Simulation summary

formula	system	method	volume change [%]
1T-PdSe₂	at 10 GPa	PBEsol	-9.377